Computed values

We ran DFT-PBEsol on anatase TiO2 ((101) film at +1% biaxial strain, space group C2/m, the ideal anatase cell's axes) (remark: the same calculation in PBEsol on the r2SCAN+rVV10 structure missed its lab check) and found that its optical permittivity along a is 6.96, its optical permittivity along b is 6.76 and its optical permittivity along c is 6.29.

We ran ωB97M-V/SMD//B3LYP-D4 with no outer waters on the aqueous conversion of [Si(C2H3NO2)(OH)3]⁻ (trigonal bipyramidal, singlet, ligand bound by 1 O on N and 1 carbonyl O) to [Si(C2H4NO2)(OH)4]⁻ (trigonal bipyramidal, singlet, ligand bound by 1 O on N, protonated at amide N) (balanced by liquid water; ligand, in any protonation state: acetohydroxamate) (remark: not checked against measurements) and found that its standard Gibbs energy change at 25 °C is 21.8 kJ/mol.

We ran RPBE at r2SCAN's lattice on the (C_Si–H_i) defect complex in alpha-quartz O2Si (charge -1, C1 symmetry, local vibrational mode: the highest of 6, mainly a stretch of C-H) and found that its harmonic wavenumber is 2930 cm-1.

When a Ga atom (bonded to 4 O; to 5 O without the defect; 3.81 Å from the defect) at an O vacancy holding one H (charge -1; as H on metal; the missing O was bonded to 1 In and 2 Ga; nearest metals Ga at 1.6 Å, In at 2.3 Å, Ga at 2.6 Å, Zn at 3.5 Å and Ga at 3.5 Å) in amorphous InGaZnO4 of low density (5.53 g/cm³) is calculated with HSE06 on r2SCAN geometries (remark: such values missed their lab check; a learned potential made the glass; metals trap two of the electrons, and in HSE06 such forms are almost never as stable as charge +1; includes a lasting rearrangement of the glass), the quadrupole coupling C_Q of ⁷¹Ga is -17.4 MHz.

We ran rev-vdW-DF2 on Ru–H bond cleavage in adsorbed RuH on Ru(0001), leaving Ru* and H* and found that its Ru-H distance in the transition state (breaking bond) is 1.91 Å, its magnitude of the transition state's imaginary frequency (rigid slab) is 307 cm-1, its net Bader charge on the adsorbate in the transition state is -0.18 e and its zero-point correction to the forward barrier is -0.05 eV.

When S_O in baddeleyite-type HfO2 (charge -1, spin 1/2, on the O site with 3 Hf at a mean 2.08 Å, about C1 symmetry, nucleus: Hf with 7 O at 2.05 to 2.24 Å, 3.31 Å from the atom with the most spin) is calculated with DFT-HSE06 (remark: hardly checked against measurements for such a metal; the orbital term is left out, and may be large; the isotropic part lacks core polarization), the principal ¹⁷⁷Hf hyperfine value (smallest in size) is 7.96 MHz, the principal ¹⁷⁷Hf hyperfine value (middle in size) is 9.38 MHz and the principal ¹⁷⁷Hf hyperfine value (largest in size) is 10.1 MHz.

When Mo solute in Os in P63/mmc is calculated with optB86b-vdW on r2SCAN geometries (remark: the same calculation in r2SCAN missed its lab check on differences between solutes), the equilibrium activation energy of diffusion by vacancies, from its most stable site is 6.41 eV.

We ran r2SCAN+rVV10 on (dimethylamino)trimethylsilane adsorbed on dimerized (100) face of Si0.5Ge0.5 (2×1 reconstruction, every dimer atom singly H-terminated) (1.22 nm² cell) (remark: one random arrangement of the alloy) and found that its change in the cell's dipole moment on adsorption (positive if its positive end points outward) is 0.16 e Å, its zero-point correction to the adsorption energy is 0.01 eV and its harmonic entropy of adsorption (250 °C, 1 bar) is -168 J/(mol K).

We ran r2SCAN+rVV10 on Ta_5/GaN(10-10) (clean surface) (lowest flat-lying form) and found that its shortest Ta-Ta distance within the cluster is 2.51 Å, its shortest distance to a surface N atom is 1.92 Å, its net Bader charge on the cluster is 2.81 e, its net Hirshfeld spin moment on the cluster is 1.7 μB and its adhesion energy against the free cluster frozen in this shape (positive if bound) is 17.06 eV.

When the gas-phase dissociation SnH2(NMe2) → SnH(NMe2) + H is calculated with r2SCAN-D4//ωB97X-D3(BJ) (remark: not checked against measurements), the bond dissociation energy at 0 K is 1.59 eV.

We ran DFT-r2SCAN on an In atom (bonded to 6 O; 3.62 Å from the defect) at an O vacancy (charge 0; the missing O was bonded to 1 In and 2 Zn; nearest metals In at 1.2 Å, Zn at 2.3 Å, Zn at 2.4 Å, In at 3.0 Å and Zn at 3.1 Å) in amorphous In-Ga-Zn oxide (In:Ga:Zn = 2:1:3) (remark: such values missed their lab check, which had only other elements; a learned potential made the glass; includes a lasting rearrangement of the glass) and found that its quadrupole coupling C_Q of ¹¹⁵In is -233 MHz and its field-gradient asymmetry η is 0.29.

When the (Al_Sn–Sb_Sn) defect complex in tetragonal rutile O2Sn (charge 0, atom: O with 1 Sb at 1.99 Å, 1 Al at 2.02 Å and 1 Sn at 2.09 Å, 2.0 Å from the defect) is calculated with DFT-r2SCAN, the Bader charge of O (ground state) is -1.34 e and the change in the Bader charge of O (from the perfect crystal) is -0.05 e.

We ran HISS on a vacancy of Si in HfSiO4 in I41/amd (net spin 1 μB at charge -1 and 2 μB at charge -2, in a metastable form at charge -2) (remark: one charge is never the lowest (negative U); a lower electronic state was found; such barriers missed their lab check, and real ones can be far lower) and found that its classical capture barrier from the configuration-coordinate curves (electron capture at charge -1) is 0.02 eV and its Marcus capture barrier (electron capture at charge -1) is 0.01 eV.

When the (775) surface of Ag in Fm-3m (unreconstructed, vicinal to (111)) is calculated with RPBE on rescaled PBEsol geometries (remark: not checked against measurements), the surface energy is 0.60 J/m2. Experimentally, Ag (Fm-3m) has a mean surface energy of 1.14 J/m² (crystal-vapor).

We ran LDA + Landauer transport on Co substituting for Al at the Σ5 (310)[001] symmetric tilt grain boundary in CsCl-type RuAl (1.18 solute atoms per nm²) (remark: the same calculation in r2SCAN missed its lab check on pure metals' clean boundaries; the functionals differ widely on the added resistance; what a magnetic solute adds depends strongly on the functional; may not be converged) and found that its specific resistance of one spin channel alone (spin up) is 4.48 fΩ m² and its specific resistance of one spin channel alone (spin down) is 4.35 fΩ m².

We ran r2SCAN+rVV10 on SiH3Cl adsorbed on bare C54-TiSi2(001) (coverage 0.64 per nm², intact) (remark: the thin slab distorts; the surface is metastable, as it has a lower form; at best metastable, as a reacted form is lower in r2SCAN+rVV10) and found that its deformation energy of the surface is 0.35 eV, its deformation energy of the adsorbate is 2.11 eV, its interaction energy of the deformed adsorbate and surface is -3.68 eV, its nonlocal dispersion term of the adsorption energy is -0.28 eV, its zero-point energy change on adsorption is -0.04 eV and its highest harmonic wavenumber of the adsorbate is 2146 cm-1.

When the reaction Ge-H* + HfCl4 → Ge-Cl* + HfHCl3 (ligand's swap with surface hydrogen) on H-terminated Ge(100)-(2×1) with one H per dimer atom (1.28 nm² cell) is calculated with HSE06-D3(BJ)//r2SCAN+rVV10 (remark: not checked against measurements), the adsorption energy before reaction (negative if bound) is -0.79 eV, the reaction energy (from the separated reactants to the separated products) is 1.23 eV, the reaction energy (from the separated reactants to the adsorbed products, before desorption) is 0.28 eV and the desorption energy of the gaseous product is 0.95 eV.

We ran transition-state theory on optB88-vdW//r2SCAN+rVV10 on the reaction AlEt3 → AlEt2* + Et* (AlEt3 = triethylaluminium) on bare Mo(110) (1.12 nm² cell, gas at 10 Pa) (remark: r2SCAN+rVV10 missed its lab check on sticking probabilities) and found that its log10 of the rate constant of the reaction from the adsorbed state in s⁻¹ (250 °C) is 11.8.

When the Al-rich anti-phase boundary on the (1 1 1) plane with translation vector 1/2[1 -1 1] in NiAl (CsCl structure) is calculated with PBEsol + Landauer transport (remark: the same calculation in r2SCAN missed its lab check on pure metals' clean boundaries), the specific resistance is 0.267 fΩ m², the mean electron reflection probability is 22.4 % and the Landauer conductance per area is 0.8402 ×10¹⁵ S/m².

We ran DFT-r2SCAN on an In atom (bonded to 6 O; 2.90 Å from the defect) at interstitial H (charge -1; as a hydroxyl; nearest metals Ga at 2.4 Å, Zn at 2.6 Å, In at 2.9 Å, Zn at 3.0 Å and Zn at 3.0 Å) in amorphous InGaZnO_x (In/Ga/Zn molar ratio 1/3/2) (remark: not checked against measurements; a learned potential made the glass; metals trap two of the electrons, and in HSE06 such forms are almost never as stable as charge +1; includes a lasting rearrangement of the glass; without the cell's charged background, about 0.2 eV higher per unit of positive charge; with the core hole its sign may differ) and found that its initial-state In 1s binding-energy shift (relative to its element's mean in the defect-free film) is -0.47 eV and its initial-state In 1s binding-energy shift (relative to the same atom without the defect) is 0.13 eV.

When the gas-phase reaction As(NEt2)3 → AsH(NEt2)2 + EtN=CHMe is calculated with transition-state theory on r2SCAN-D4//PBE0-D3(BJ) (remark: not checked against measurements), the log10 of the high-pressure rate constant in s⁻¹ (200 °C) is -17.8, the log10 of the high-pressure rate constant in s⁻¹ (300 °C) is -12.3 and the log10 of the high-pressure rate constant in s⁻¹ (400 °C) is -8.5.

We ran r2SCAN+rVV10 on initially clean Cu(100) after adsorption of 11.8 I atoms per nm² (1.01 nm² cell) (remark: a rebuilt layer, which a real surface needn't reach; from a provisional projection) and found that its mean ICOHP of the intact back bonds to Cu before the modification (lifted surface Cu bonded to 3 I of the added atoms) is -1.09 eV and its mean ICOHP of the intact back bonds to Cu after the modification (lifted surface Cu bonded to 3 I of the added atoms) is -0.78 eV.

We ran RPBE on rescaled rev-vdW-DF2 geometries on a single Al-for-Si substitution in the top atomic layer of the Si-terminated (112) facet of tetragonal-phase MoSi2 (remark: the same calculation in rev-vdW-DF2 missed its lab check on pure metals) and found that its substitution energy (Al taken from solid Al, Si returned to solid Si) is -0.24 eV and its segregation energy (from the like site 4.4 Å deep, negative if this site is favored) is -0.42 eV.

When P-doped Ge (Fd-3m, 3.12 at.% substitutional P, 1.4×10²¹ cm⁻³) (periodic array of neutral dopants, at the undoped r2SCAN lattice, conduction band edge taken at L) is calculated with DFT-r2SCAN (remark: the same calculation in HSE06 missed its lab check), the change from spin-orbit coupling in the optical effective mass (undoped host with as many electrons in rigid bands) is 0.0 %.